DFT results

At the r2SCAN level, BaMgSF2 in P4mm, tetragonal shows a volume of 18.4 Å³ per atom.

According to r²SCAN+SOC, Mg6InAl in P4/mmm, tetragonal (remark: doubtful: the k-mesh, or the interpolation on it, may be too coarse) has a density of states within about 0.2 eV of the Fermi level of 0.368 states/eV per atom.

According to r2SCAN, MoNAs in C2/m has a density of 7.376 g/cm³, a mean distance to the nearest neighbour of 2.242 Å, a lattice constant a of 9.276 Å, a lattice constant b of 3.203 Å, a lattice constant c of 6.740 Å and a β of the conventional cell of 123.8 °.

According to HSEsol, TiRu4Al3 in I4/mmm, tetragonal (remark: without LO-TO splitting) has a highest zone-center phonon frequency of 373 cm⁻¹.